First-principles data

compound; symmetry; case; method; remark; result
amorphous InGaZnO4 (cooled at 270 K/ps); -; "In atom (bonded to 5 O; 2.72 Å from the defect) at interstitial H (charge -1; as a hydroxyl; nearest metals Ga at 2.5 Å, Ga at 2.6 Å, Zn at 2.6 Å, In at 2.7 Å and Ga at 2.8 Å)"; HSE06 on r2SCAN geometries; "such values missed their lab check, which had only other elements; a learned potential made the glass; it may ionize in a larger cell; metals trap two of the electrons, and in HSE06 such forms are almost never as stable as charge +1; includes a lasting rearrangement of the glass"; C_Q (e²qQ/h) of ¹¹⁵In -187 MHz
amorphous Al2O3 with 7.2 OH per nm²; -; SiH2Cl2 adsorbed, 1.11 nm² cell; rev-vdW-DF2//r2SCAN+rVV10; "not checked against measurements; includes a surface proton's move; one patch of a glass that a learned potential made; the slab has a lower form"; adsorption energy for molecular (undissociated) adsorption, negative if favorable -0.94 eV
amorphous ternary oxide containing gallium and zinc in a mole ratio of 1 to 2; -; "O atom (bonded to 2 Ga and 1 Zn; to 2 Ga and 2 Zn without the defect; 2.45 Å from the defect) at an O vacancy holding one H (charge +1; as H on metal; the missing O was bonded to 1 Ga and 3 Zn; nearest metals Ga at 1.8 Å, Zn at 1.9 Å, Zn at 2.4 Å, Zn at 3.0 Å and Zn at 3.2 Å)"; r2SCAN; "not checked against measurements; a learned potential made the glass; without the cell's charged background, about 0.2 eV higher per unit of positive charge; with the core hole its sign may differ"; "O 1s BE shift (initial state only) vs. mean O BE of the defect-free film -0.23 eV; initial-state ΔBE(O 1s) vs. the same atom without the defect -0.08 eV"
the reaction WOBr* → WO* + Br* on W(110); -; -; rev-vdW-DF2; this method puts whole depositions too far uphill; reaction energy E_rxn, non-interacting separate adsorbates 0.47 eV
F-covered monoclinic HfO₂(-111), 18.3 F atoms/nm²; -; reaction Hf(NMe2)* + 3 F* → Hf vacancy + HfF3(NMe2)(g) at a top Hf atom (originally bonded to already come out onto the surface, 6.3 Å from its site, and has 6 F), surface: rebuilt, cell area: 1.31 nm²; HSE06-D3(BJ)//r2SCAN+rVV10; "not checked against measurements; the surface has many rebuilt forms, and lower ones may exist; the surface is metastable, as it has a lower form"; desorption energy (E_des) of the etch product 2.83 eV
SiFI₂(ads) on Mo₃Si(110) with Si termination; -; -; optB88-vdW//rev-vdW-DF2; the same calculation in rev-vdW-DF2 missed its lab check; formation energy relative to HF(g), SiH₄(g), HI(g) and H₂(g) -4.69 eV
a free-standing (001) film of 6 cation layers cut from tetragonal (P42/nmc) ZrO2; -; indexed on a 3.6 × 3.6 × 5.2 Å cell, with 1 HF taken up on each face per 26 Å² cell; r2SCAN+rVV10; "not checked against measurements; the film left that phase as it relaxed, and what it became depends on the search"; "mean bond distance from surface F to its 2 nearest-neighbor cations 2.13 Å; average Bader charge of 2-fold coordinated surface F -0.76 e; mean bond distance from surface O to its 2 nearest-neighbor cations 1.99 Å; average Bader charge of 2-fold coordinated surface O -1.22 e; mean bond distance from surface O to its 3 nearest-neighbor cations 2.15 Å; average Bader charge of 3-fold coordinated surface O -1.35 e"
β-Si3N4(0001) with 6.0 NH2 and 6.0 NH per nm²; -; "Zr atom (in C6H18N3Zr; bonded to 3 N, and to 2 N of the surface) of the adsorbed product of the step N-H* + Zr(NMe2)4 → N-Zr(NMe2)3* + HNMe2, coverage 0.67 per nm²"; PBEsol ΔSCF on r2SCAN+rVV10 geometries; "not checked against measurements; the product may have lower forms; less sure for a transition metal in a compound"; core-level Zr 3d5/2 binding-energy shift (relative to Zr bonded to 4 N in gaseous Zr(NMe2)4) -1.07 eV
59° asymmetrical (-3 1 7)/(0 0 -1) grain boundary of NiSi (MnP structure); -; -; LAK + Landauer transport; "the same calculation in r2SCAN missed its lab check on pure metals' clean boundaries; a lower structure may exist"; "specific resistance 2.93 fΩ m²; electron reflection coefficient R (mean), (-3 1 7) side incidence 63.1 %; electron reflection coefficient R (mean), (0 0 -1) side incidence 58.8 %; Landauer conductance per unit area 0.2083 ×10¹⁵ S/m²"
Zn in place of one Al atom in the top plane of the Al-terminated RuAl(100) surface; -; -; rev-vdW-DF2; -; "signed vertical distance of Zn above the clean slab's top atoms 0.19 Å; displacement Δr of Zn from its nominal lattice site 0.19 Å; shortest Zn–Ru distance 2.56 Å; shortest Zn–Al distance 2.98 Å; atoms-in-molecules (AIM) charge of zinc 0.15 e; maximum atomic displacement d_max in the host 0.02 Å"
MoSi2; I4/mmm; Au migration by the vacancy mechanism, on Mo's site, paired with a vacancy of Mo, rich limits set by the pure elements or spontaneous vacancies, ignoring other compounds; r2SCAN; "this method missed its lab check; may not be converged with the cell's size; an upper bound; diffusion in real samples may be far faster"; "activation energy for diffusion including vacancy formation in the molybdenum-rich limit 9.79 eV; activation energy for diffusion including vacancy formation in the silicon-rich limit 8.37 eV"
wurtzite zinc monoxide; -; RTA solution of the Boltzmann transport equation at 300 K; PBEsol (partly with r2SCAN force constants) + Boltzmann transport (3- and 4-phonon and isotope scattering); -; "phonon mean free path (MFP) at which cumulative κ reaches 10% of the total 16 nm; phonon mean free path (MFP) at which cumulative κ reaches 50% of the total 130 nm; phonon mean free path (MFP) at which cumulative κ reaches 90% of the total 2000 nm"